With HSE06, we obtain for the Hf–O complex (Hf_Zr–O_i) in baddeleyite (zirconium dioxide) (charge -1, spin 1/2, about C1 symmetry, nucleus: Zr with 8 O at 2.07 to 2.33 Å, 2.11 Å from the atom with the most spin) (remark: this charge is never the stable one; the isotropic part is numerically unsure by about 3 MHz; the isotropic part lacks core polarization) an isotropic hyperfine parameter a for zirconium-91 of 15.4 MHz.